r2SCAN+D3(BJ) run on C4H5BrClN3 (#2), at 0.5 GPa finished: lowest ω_opt(Γ) (< 0 if imaginary) = 52.39 cm⁻¹
rVV10 run on C10H4Cl4N2O2 (#15), at 3 GPa finished: lowest ω_opt(Γ) (< 0 if imaginary) = 29.14 cm⁻¹
DFT-PBEsol run on CoNiSi2W2 (#166) finished: lowest ω_opt(Γ) (< 0 if imaginary) = 135.6 cm⁻¹
MACE-MPA-0 (machine-learned potential) run on Ag5Nb (#123) finished: lowest ω_opt(Γ) (< 0 if imaginary) = 46.56 cm⁻¹
PET-OMat-S (machine-learned potential) run on Br2Cl4KSbZn (#5) finished: lowest ω_opt(Γ) (< 0 if imaginary) = 24.87 cm⁻¹
DFT-PBEsol run on Fe3MnSe4 (#111) finished: lowest ω_opt(Γ) (< 0 if imaginary) = 70.49 cm⁻¹
PET-MAD-S 1.6 (machine-learned potential) run on Mo4ScW (#12) finished: lowest ω_opt(Γ) (< 0 if imaginary) = 115.1 cm⁻¹
PET-OMat-S (machine-learned potential) run on Na2NiS2 (#72) (remark: not the ground state) finished: lowest ω_opt(Γ) (< 0 if imaginary) = 74.75 cm⁻¹
rVV10 run on C14H8S6 (#14), at 1 GPa finished: lowest ω_opt(Γ) (< 0 if imaginary) = 15.75 cm⁻¹
PET-OMat-S (machine-learned potential) run on Al4CoNiRh2 (#166) finished: lowest ω_opt(Γ) (< 0 if imaginary) = 117.4 cm⁻¹
PET-OMat-S (machine-learned potential) run on B2La2N2NiRh (#115) finished: lowest ω_opt(Γ) (< 0 if imaginary) = 113.3 cm⁻¹
SevenNet-0 (machine-learned potential) run on MnNiAl2 (P4/mmm) finished: lowest ω_opt(Γ) (< 0 if imaginary) = 141.9 cm⁻¹
DFT-PBEsol run on Ag7Au (#12) finished: lowest ω_opt(Γ) (< 0 if imaginary) = 56.22 cm⁻¹
PET-OMat-S (machine-learned potential) run on Ni2Ti2VZr3 (#5) finished: lowest ω_opt(Γ) (< 0 if imaginary) = 78.78 cm⁻¹
MACE-MPA-0 (machine-learned potential) run on Ag6AlZr (#123) finished: lowest ω_opt(Γ) (< 0 if imaginary) = -55.68 cm⁻¹
DFT-r2SCAN run on MgCd2ZnS4 (P-42m) finished: lowest ω_opt(Γ) (< 0 if imaginary) = 57.22 cm⁻¹
PET-OMat-S (machine-learned potential) run on Al4GeRhSc (#123) finished: lowest ω_opt(Γ) (< 0 if imaginary) = 120.0 cm⁻¹
SevenNet-l3i5 (machine-learned potential) run on Cd2Fe3In (#123) finished: lowest ω_opt(Γ) (< 0 if imaginary) = 69.77 cm⁻¹
PET-OMat-S (machine-learned potential) run on Al4NiSi2Y (#166) finished: lowest ω_opt(Γ) (< 0 if imaginary) = 90.08 cm⁻¹
DFT-r2SCAN run on NbNi7 (#187) finished: lowest ω_opt(Γ) (< 0 if imaginary) = 119.0 cm⁻¹
SevenNet-0 (machine-learned potential) run on Ir5Co (Cmmm) finished: lowest ω_opt(Γ) (< 0 if imaginary) = 57.02 cm⁻¹
MACE-MPA-0 (machine-learned potential) run on HfMn4W (#164) finished: lowest ω_opt(Γ) (< 0 if imaginary) = 66.25 cm⁻¹
DFT-PBEsol run on HfLi4Zn (#216) finished: lowest ω_opt(Γ) (< 0 if imaginary) = 87.66 cm⁻¹
MACE-MPA-0 (machine-learned potential) run on Co4Ir3Pt (#99) finished: lowest ω_opt(Γ) (< 0 if imaginary) = 57.65 cm⁻¹